DFT results

Formula  Symmetry  System  Functional  Remark  Result
Ir  Fm$\bar{3}$m, #225  (3 3 $\bar{1}$)-oriented surface, stepped surface with (110) terraces, unreconstructed  DFT-PBEsol  not checked against measurements  surface formation energy 3.15 J m⁻²
antipolar Pbca phase of Hf$_{0.5}$Zr$_{0.5}$O$_2$ with Gd substituted on 12.5% of the cation sites and 3.12% of the O sites vacant for charge compensation  -  lattice-matched to the polar phase's (001) plane under +2% biaxial strain, own minimum-energy orientation, cation disorder from a single Hf$_{14}$Zr$_{14}$Gd$_4$O$_{62}$ SQS  HSE06 on r2SCAN+rVV10 geometries  not checked against measurements  relative energy with respect to the ferroelectric Pca2_1 film -8.4 meV per formula unit
anatase TiO$_2$  -  substitutional Cr on the Ti site (CrTi), M$_{tot}$ = 1 μ_B at q = +3, M$_{tot}$ = 2 μ_B at q = +2  DFT (r2SCAN)  the same atoms are lower as another defect; the spin is unsure; a lower electronic state was found; the carrier changes its orbital on the way; the host also self-traps holes; such barriers missed their lab check, and real ones can be far lower  classical hole capture barrier at charge +2 from the configuration coordinate diagram 0.03 eV; activation barrier for capture of a hole at charge +2, Marcus model 0.04 eV
F-43m phase of AlP with C-for-P substitution at 6.25% of the P positions (doping level 1.5×10²¹ cm⁻³)  -  periodic dopants in charge state q = 0, undoped lattice parameters from r2SCAN, w/o SOC  DFT (r2SCAN)  not checked against measurements  doping-induced valence band edge shift (aligned at the host cores) 0.139 eV; retained spectral weight at the valence band maximum (VBM) 98 %; C character at the top of the valence band 4.2 %; ΔE$_{CBM}$ (doped minus undoped, host cores aligned) 0.114 eV; CBM spectral weight 98 %; C contribution to the conduction band minimum 2.0 %
short-circuited Fe/PbTiO$_3$/Fe heterostructure (tetragonal P4mm film, all layers (001)-oriented)  -  thickness 17 cation planes, TiO$_2$ on both faces, bcc Fe strained to fit the film, abrupt monodomain, plane 1 at the interface the polarization points away from  r2SCAN+rVV10  not checked against measurements  average cation Bader charge in cation layer 1 2.20 e; average cation Bader charge in cation layer 2 1.43 e; average cation Bader charge in cation layer 3 2.29 e; average cation Bader charge in cation layer 4 1.43 e; average cation Bader charge in cation layer 5 2.29 e; average cation Bader charge in cation layer 6 1.43 e
the reactant complex of the gas-phase oxidative addition CoCl2 + SiH2Cl2 → Co(SiH2Cl)Cl3  -  quartet  r2SCAN-D4//ωB97X-D3(BJ)  not checked against measurements  enthalpy change from the free reactants at 298 K -36.5 kJ/mol
V_O–H complex near the o-Hf$_{0.5}$Zr$_{0.5}$O$_2$(100)/a-SiO$_2$ interface  -  offset 3.0 Å from interface no. 1 toward the interior of the orthorhombic Hf$_{0.5}$Zr$_{0.5}$O$_2$  DFT (r2SCAN)  one site in one model; shallow levels aren't counted; the passivant doesn't stay bonded at the defect; a nearby site is lower; a lower state of another sort isn't counted; includes a wider rearrangement of the stack; its depth differs with its charge  equilibrium defect charge state for E$_F$ at the orthorhombic Hf$_{0.5}$Zr$_{0.5}$O$_2$ VBM 3 e; lowest-energy charge state with the Fermi level at the conduction-band minimum of orthorhombic Hf$_{0.5}$Zr$_{0.5}$O$_2$ -1 e
PdSi  Pnma, #62  isolated [010] wire in vacuum, 0.99 nm in diameter,, Pd$_9$Si$_9$ per period, 18 atoms in total  RPBE on rescaled r2SCAN geometries  not checked against measurements  formation energy per atom relative to the parent bulk crystal at 0 K 0.492 eV/atom; effective surface energy γ$_{eff}$ at 0 K (excess energy per nominal area) 1.29 J m⁻²
(100) HfO$_2$ surface  Pca2$_1$, #29  polar orthorhombic structure, axes b < c < a, 15.7 Å slab, relaxed in the 1×1 cell, cut between atomic planes 0.17 Å apart, with O outermost on both sides  DFT (r2SCAN)  may depend on the slab's thickness; not fully relaxed; may be a surface state  binding energy of the highest occupied state relative to the vacuum level 7.62 eV
O interstitial near the amorphous Al$_2$O$_3$/amorphous InGaZn$_4$O$_7$ interface  -  depth of 0.1 Å in amorphous Al$_2$O$_3$ from interface 1, 2 O neighbor(s) in charge state +2, 2 Al and 3 Zn neighbor(s) in charge state -2  TASK  one site in one model; not converged with the cell's size; its depth differs with its charge; the same calculation in HSE06 missed its lab check  effective correlation energy U_eff at charge state +1 0.42 eV
the aqueous cleavage of the Si-N bond of SiF3-N(CH3)2 (a cluster model of SiCN) by HF  -  3 further explicit waters, etchant at 1 mol/L, associative path  ωB97M-V/C-PCM//B3LYP-D4  this method missed its lab check; no saddle was found, so a constrained structure stands in for it  free energy of the Si–N bond-breaking transition state TS4 relative to the isolated reactants at 25 °C -19.8 kJ/mol
AuAl$_2$  Fm$\bar{3}$m, #225  Nb diffusion by exchange with a vacancy, on the Al sublattice, in a pair with one Al vacancy  RPBE on r2SCAN geometries  not checked against measurements; activation energies built on it missed their lab check  3D migration barrier 1.54 eV; peak energy of the highest impurity–vacancy exchange step, measured from the most strongly bound impurity–vacancy pair 1.54 eV